Calculated properties

## Rh$_5$Ti$_2$Si (Pbam), point defect V$_{Ti}^{0}$, periodic cell with 32 atoms
optB88-vdW results
DOS near E$_F$ (about ±0.4 eV): 0.559 states/eV per atom

## Sc$_6$PTe$_3$Se$_2$ (C2/m), point defect Mo$_{Sc}$ (site 2 of 2), 1/18 substitution
MS-PBEl results
DOS near E$_F$ (about ±0.4 eV): 0.468 states/eV per atom

## CoAl$_7$Pd$_4$ (Fd-3m), well-separated dopants
HSE06 results
DOS near E$_F$ (about ±0.4 eV): 0.289 states/eV per atom
spin polarization ratio near the Fermi energy: 5.29 %
total magnetization of the cell: 4.043 μ_B
highest spin magnetic moment among all atomic sites: 2.094 μ_B

## BiY$_2$O$_2$ (I4/mmm), point defect In$_{Bi}$, 11.1% In-doped
r2SCAN results
remark: doubtful
DOS near E$_F$ (about ±0.4 eV): 0.149 states/eV per atom

## Hf$_8$CN$_5$ (Cm), point defect V$_{Hf}^{0}$ (site 6 of 8), periodic cell with 28 atoms
r2SCAN results
DOS near E$_F$ (about ±0.4 eV): 0.370 states/eV per atom

## VTi$_3$C$_2$P$_2$ (P3m1)
HSE06 results
DOS near E$_F$ (about ±0.4 eV): 0.330 states/eV per atom

## Pt$_3$TaSe$_8$ (P-3m1)
optB88-vdW results
DOS near E$_F$ (about ±0.4 eV): 0.255 states/eV per atom

## BiMnCaSrO$_6$ (Cm)
r2SCAN results
DOS near E$_F$ (about ±0.4 eV): 0.161 states/eV per atom
spin polarization ratio near the Fermi energy: -1.71 %
highest spin magnetic moment among all atomic sites: 2.968 μ_B
energy relative to the composition-weighted average of Ca$_2$MnBiO$_6$ and Sr$_2$MnBiO$_6$ in their C2/m forms: 6.576 meV per atom

## HgCu$_2$GeSe$_2$Te$_2$ (C2)
LDA results
DOS near E$_F$ (about ±0.4 eV): 0.158 states/eV per atom

## Mo$_3$B$_2$ (P4/mbm), point defect Si$_{Mo}$ (6-fold site), 1/18 substitution
r²SCAN+SOC results
DOS near E$_F$ (about ±0.4 eV): 0.470 states/eV per atom

## Cu$_2$MgBaSi$_2$ (P-3m1)
r²SCAN+SOC results
DOS near E$_F$ (about ±0.4 eV): 0.432 states/eV per atom

## BiIn$_2$Cu$_2$Co$_2$Sb (Pm)
PBEsol results
DOS near E$_F$ (about ±0.4 eV): 0.598 states/eV per atom
Voigt–Reuss–Hill shear modulus: 43.68 GPa
isotropic Young's modulus in the Voigt–Reuss–Hill (VRH) scheme: 115.8 GPa
highest zone-center phonon frequency of the computed cell: 226.5 cm⁻¹
energy relative to the composition-weighted average of CoCuInBi and CoCuInSb in their Pmn21 forms: 8.135 meV per atom
Poisson's ratio (Hill): 0.326

## MnCrMg$_6$O$_8$ (P4/mmm)
HSE06 results
DOS near E$_F$ (about ±0.4 eV): 0.009 states/eV per atom
highest spin magnetic moment among all atomic sites: 4.379 μ_B

## InSc$_3$O$_2$ (Pmmn), point defect Cd$_{In}$, 1/4 substitution
r2SCAN results
DOS near E$_F$ (about ±0.4 eV): 0.294 states/eV per atom

## Zr6NbMoC8 (C2/m), S substituting for C (site 2 of 4), 1 in 24
r²SCAN+SOC results
remark: doubtful: the cell's symmetry or starting geometry may have kept it from a lower structure
DOS near E$_F$ (about ±0.4 eV): 0.236 states/eV per atom

## SnRh$_7$ (Fm-3m), point defect Si$_{Sn}$, 1/4 substitution
PBEsol results
DOS near E$_F$ (about ±0.4 eV): 1.078 states/eV per atom

## Cu$_2$Ni$_3$Co$_2$ (Cm)
PBEsol results
DOS near E$_F$ (about ±0.4 eV): 1.080 states/eV per atom
spin polarization ratio near the Fermi energy: -62.06 %
highest spin magnetic moment among all atomic sites: 1.680 μ_B
energy relative to the composition-weighted average of Co$_5$Cu$_2$ and Ni$_5$Cu$_2$ in their C2/m forms: -5.021 meV per atom

## CuBSe2 (C2/m)
PBEsol results
DOS near E$_F$ (about ±0.4 eV): 0.222 states/eV per atom

## PtCaGe (P31m), point defect Sn$_{Ge}$, 1/9 substitution
HSE06 results
DOS near E$_F$ (about ±0.4 eV): 0.342 states/eV per atom

## Mg8MnNi15 (R-3m)
LDA results
DOS near E$_F$ (about ±0.4 eV): 0.881 states/eV per atom
highest spin magnetic moment among all atomic sites: 2.648 μ_B

## In$_2$Hf (P4/mmm), point defect V$_{Hf}^{0}$, periodic cell with 24 atoms
r2SCAN results
DOS near E$_F$ (about ±0.4 eV): 0.685 states/eV per atom

## Pt$_3$RuCa$_2$Si$_4$ (P-4m2), point defect V$_{Pt}^{0}$ (4-fold site), periodic cell with 40 atoms
r²SCAN+SOC results
DOS near E$_F$ (about ±0.4 eV): 0.407 states/eV per atom

## PdCo (P3m1), point defect Ir$_{Co}$ (site 3 of 3), 16.7% Ir-doped
HISS results
remark: doubtful: the cells may be in different spin or electronic states, so their differences needn't come from the stated change
DOS near E$_F$ (about ±0.4 eV): 0.388 states/eV per atom
spin polarization ratio near the Fermi energy: -46.57 %
total magnetization of the cell: 13.17 μ_B
highest spin magnetic moment among all atomic sites: 2.360 μ_B

## MnCoCuNi (Pmmm)
BEEF-vdW results
DOS near E$_F$ (about ±0.4 eV): 0.963 states/eV per atom
spin polarization ratio near the Fermi energy: -36.77 %
highest spin magnetic moment among all atomic sites: 3.372 μ_B